Sc5Ir3 (No. 193), neutral scandium-on-iridium antisite, 32-atom host supercell, Sc-rich regime by HSE06 (remark: doubtful: it includes the strain energy of another functional's geometry) => formation energy 1.12 eV
CsAgBr2Cl (I4/mmm), neutral Ag vacancy (next to 4 Br and 2 Cl), 30-atom cell by HSE06 => computed widest gap near the Fermi level 3.044 eV, computed gap between filled and empty levels 0.000 eV